DFT results

PdPtF6(11-20) surface (R-3), slab thickness = 7.9 Å by GGA-PBEsol (remark: doubtful: it includes the strain energy of another functional's geometry) -> E_surf 0.64 J m⁻²
MgAl(001) surface (Fd-3m), slab thickness = 6.4 Å by PET-MAD-S 1.6 (machine-learned potential) -> E_surf 0.87 J m⁻²